Computed values

| compound | case | functional | PAW-sphere p spin population of the atom [electrons] |
|---|---|---|---|
| baddeleyite-type hafnium dioxide | substitutional zirconium impurity at the hafnium site paired with a substitutional scandium impurity at the hafnium site (Zr_{Hf}–Sc_{Hf}), charge +1, spin 1, about C1 symmetry, nucleus: O with 1 Zr at 2.04 Å, 1 Hf at 2.07 Å and 1 Sc at 2.16 Å, 2.56 Å from the atom with the most spin | HSE | 0.073 |